a free-standing Hf$_{0.5}$Zr$_{0.5}$O$_{2}$ slab (parent phase: polar orthorhombic Pca21, orientation: (101), cation layers: 6) (P along c, Hf and Zr ordered on alternate planes, 1×2 in-plane supercell, transfer of 1 O²⁻ per 74 Å² from the negative side to the positive side) was studied in r2SCAN+rVV10 (remark: not checked against measurements; the bare film is only metastable), where its formation energy per surface charge pair, referenced to the bare film (negative values are favorable) equals -0.989 eV and its ΔIP vs. bare film (bulk VBM reference, mean of both surfaces) equals -0.23 eV.